Calculated properties

| Crystal | Symmetry | Case | Theory | Remark | Total magnetic moment per atom [μB/atom] |
|---|---|---|---|---|---|
| (100)-oriented Cs1 Cu1 F3 surface | P4/mbm, #127 | 6.4 Å film | DFT (r2SCAN) | doubtful | 0.20 |
| Br1 Cl1 Co2 Te2 | Pmm2, #25 | two-dimensional structure, 2 layers | rVV10 | - | 0.01 |
| MnFe2Ge | Fm-3m | (110) surface, 4.0 Å film | r2SCAN+SOC | - | 2.25 |
| Zr6CuAs2 | - | (10-10) film, about 13 Å thick (on the ordered crystal's own axes), with Ti for the outermost Zr | DFT (PBEsol) | - | 0.11 |